2H-MoTe2 (P63/mmc), O on Te's site / r2SCAN+rVV10 with HSE06 band edges / only stable charge state 0.00 e
the gas-phase dissociative electron attachment e⁻ + NCl3 → NCl2⁻ (as loosely held pieces) + Cl / PBE0-D3(BJ)//ωB97X-D3(BJ) (remark: not checked against measurements) / thermodynamic threshold energy at 0 K -0.67 eV